We ran r2SCAN+rVV10 on polar orthorhombic (Pca21) ZrO2 with Se on 6.25% of the anion sites (stress-free, Zr32O60Se4 cell, single domain, axis 1 the long one and 3 along the polarization as counted from fluorite) (remark: not checked against measurements) and found that its piezoelectric constant e33 is -2.01 C/m2, its piezoelectric constant e31 is -1.37 C/m2, its piezoelectric constant e32 is -1.22 C/m2, its piezoelectric constant e15 is -0.15 C/m2 and its piezoelectric constant e24 is 0.29 C/m2.
When the H–Y pair (neutral atoms, isolated) (lowest-energy state found, with respect to the isolated atoms) is calculated with scalar-relativistic r2SCAN (remark: not checked against measurements), the E_int at R = 1.2 Å is 2.654 eV, the E_int at R = 1.3 Å is 0.758 eV, the E_int at R = 1.4 Å is -0.562 eV and the E_int at R = 1.5 Å is -1.460 eV.
We ran RPBE on Rh_ad on fcc Rh(210) (ideal truncation of the bulk crystal) (remark: not checked against measurements; this ideal face wouldn't be stable in equilibrium) and found that its formation energy referenced to the bulk is -0.08 eV.
We ran RPBE//r2SCAN+rVV10 on the removal of one surface atom as NH3(g) on AlN(10-10), with one NH2 on each top Al and one H on each top N, after adsorbing 4.3 HCl per nm² (surface area of 0.93 nm² per cell) (remark: not checked against measurements; an upper bound) and found that its lowest-energy removal cost among the sites examined, any ligands taken off the surface is 0.13 eV.
We ran HSE06 on Re on In's site in zinc-blende InAs (F-43m) (remark: spin-orbit coupling matters here, and is left out; less sure for a partly filled d or f shell; this method missed its lab check) and found that its (+/0) charge transition level above the VBM is 0.38 eV and its (+/0) charge transition level below the CBM is 0.05 eV.
We ran B3LYP-D4/C-PCM with 12 explicit outer waters on aqueous C4H16N3³⁺ (singlet, protonated at amine N ×3; ligand, in any protonation state: diethylenetriamine) and found that its average number of H-bonds donated to outer-shell waters is 7.3 and its average number of H-bonds accepted from outer-shell waters is 0.0.
We ran PW6B95-D3(BJ)//ωB97X-D3(BJ) on the gas-phase ligand exchange Ti(CH3CH(CH3)O)4 + AlH3 → TiH(CH3CH(CH3)O)3 + AlH2(CH3CH(CH3)O) (remark: not checked against measurements) and found that its enthalpy change of the reaction at 298 K is 13.3 kJ mol⁻¹.
We ran r2SCAN + T-matrix and Boltzmann transport on As on P's site in zinc-blende GaP (F-43m) (neutral, 1e20 defects/cm³) (remark: this method missed its lab check) and found that its average inverse relaxation time for phonon-defect scattering at 0.5 THz (mass term only) is 0.0037 ns⁻¹, its average inverse relaxation time for phonon-defect scattering at 1 THz (mass term only) is 0.067 ns⁻¹, its average inverse relaxation time for phonon-defect scattering at 1.5 THz (mass term only) is 0.45 ns⁻¹, its average inverse relaxation time for phonon-defect scattering at 2 THz (mass term only) is 2.3 ns⁻¹ and its average inverse relaxation time for phonon-defect scattering at 3 THz (mass term only) is 15 ns⁻¹.